Calculated properties

HSE06 predicts that Cd$_{3}$ZnSe$_{3}$Te in Pmm2 has a theoretical minimum direct band gap of 1.461 eV. DD-r²SCANH gives RbPbCl3 in R-3 a theoretical minimum direct band gap of 6.264 eV. GLLB-SC gives Rb$_{2}$GeClBr$_{5}$ in I4mm (biaxially strained by +0.8% in the (001) plane) a theoretical minimum direct band gap of 2.401 eV. HSE06 gives copper(I) tetrathiophosphate in I-42m a theoretical minimum direct band gap of 2.354 eV. PBE0@PBE predicts that hexagonal Ge$_{2}$Bi$_{2}$Te$_{5}$ in P-3m1 has a theoretical minimum direct band gap of 1.593 eV. optB88-vdW predicts that C5H7N3O3 in P21/c (at 2 GPa) has a theoretical minimum direct band gap of 1.806 eV. MS0 predicts that stannite Cu2CdSnS4 in I-42m has a theoretical minimum direct band gap of 0.203 eV. Measurements on it find a band gap of 1.39 eV (tetragonal). HSE06 predicts that Ag$_{2}$AlGaO$_{4}$ in R-3m has a theoretical minimum direct band gap of 3.860 eV, a Hill shear modulus of 55.08 GPa, a Young's modulus (Voigt–Reuss–Hill average) of 148.5 GPa, an elastic constant C$_{11}$ of 277.4 GPa, an elastic constant C$_{12}$ of 90.75 GPa and an elastic constant C$_{13}$ of 71.66 GPa. HSE06+D3(BJ) predicts that PdO$_{2}$F$_{2}$ in P-1 has a theoretical minimum direct band gap of 2.182 eV. HSE06 gives RbCaClBr$_{2}$ in Cmcm a theoretical minimum direct band gap of 6.064 eV. optPBE-vdW predicts that Ba3SrTa2O9 in P63/m has a theoretical minimum direct band gap of 4.080 eV. PBEsol0 gives RbLiGeF$_{6}$ in P312 (biaxially strained by +2% in the (11-20) plane) a theoretical minimum direct band gap of 9.340 eV and a median photon energy hν for optical transitions of 19.33 eV. r2SCAN gives CsKCa$_{2}$Sb$_{2}$ in P4mm a theoretical minimum direct band gap of 1.859 eV. HSE06 gives Cu$_{4}$ZnCdSn$_{2}$S$_{8}$ in C2 (ε$_{biax}$ = +2% in the (001) plane, all other strains zero) a theoretical minimum direct band gap of 1.289 eV, a strain energy of 7.777 meV atom⁻¹ and an avg. in-plane stress (+ = tension) of 2.915 GPa. HSE06 predicts that magnesium boronitride in P4/mmm (ε$_{biax}$ = +2% in the (001) plane, all other strains zero) has a theoretical minimum direct band gap of 1.437 eV, a median photon energy hν for optical transitions of 8.895 eV, a strain energy of 7.522 meV atom⁻¹ and an avg. in-plane stress (+ = tension) of 5.637 GPa. vdW-DF predicts that MgCd$_{2}$Zn$_{2}$O$_{5}$ in P1 (biaxially strained by -1% in the (001) plane) has a theoretical minimum direct band gap of 0.748 eV.